| formula | symmetry | system | functional | oxygen-17 hyperfine interaction tensor eigenvalue closest to zero [MHz] | principal component of A(¹⁷O) with the second-largest magnitude [MHz] | oxygen-17 hyperfine interaction tensor eigenvalue farthest from zero [MHz] | core-polarisation term of the isotropic ¹⁷O HFCC [MHz] |
|---|---|---|---|---|---|---|---|
| monoclinic HfO2 | - | complex of a Ca-on-Hf substitution and a Nb-on-Hf substitution, charge -2, spin 1/2, about C1 symmetry, nucleus: O with 3 Hf at 2.08 to 2.28 Å and 1 Nb at 2.27 Å, 2.27 Å from the atom with the most spin | HSE06 | 2.07 | 3.71 | -6.57 | 1.19 |
| alpha-Al2O3 | - | complex of a C-on-Al substitution and a Ca-on-Al substitution, charge -3, spin 1/2, about C1 symmetry, nucleus: O with 3 Al at 1.75 to 1.83 Å, 2.4 Å from the atom with the most spin | HSE06 | -43.0 | -43.1 | -73.2 | 7.29 |
| β-Ga2O3 | #12 | complex of a Fe-on-Ga substitution and a Ge-on-Ga substitution, charge +1, spin 5/2, on the Ga site with 4 O at a mean 1.84 Å and the Ga site with 6 O at a mean 2.00 Å, about C1 symmetry, nucleus: O with 2 Ga at 1.84 Å and 1 Fe at 1.96 Å, 1.96 Å from the atom with the most spin | HSE06 | -12.3 | -15.0 | -19.6 | 2.69 |